Computed values

compound, space group, method, wavelength (dip in reflectance) [nm], reflectance (dip in reflectance) [%]
tetragonal Sc₄TiPt₅, "P4/mmm, tetragonal", r²SCAN, 440, 19